Simulation summary

[HISS] monoclinic YLaRbKTe₂S₂ in P2/m, No. 10 (remark: doubtful: the cell and its end members may not have kept one structure): energy relative to the composition-weighted average of KRbLaYTe₄ and KRbLaYS₄ in their P2/m forms = 44.12 meV per atom